## Li2Sn5(1 0 0) [P4/mbm], 15.3 Å film
DFT (PBEsol) results
calculated band gap: 0.00 eV

## Zr4CP4(1 0 0) [I4/mmm], 4.6 Å film
HSE06+D3(BJ) results
calculated band gap: 1.15 eV

## In2GaN3 [I-4m2]
HSEsol results
calculated band gap: 0.84 eV

## GeSb2Se2Te2 [R3m], two-dimensional (2D) nanosheet, 1 layer
rev-vdW-DF2 results
remark: doubtful: the gap is so narrow that the bands may be crossed or inverted
calculated band gap: 0.04 eV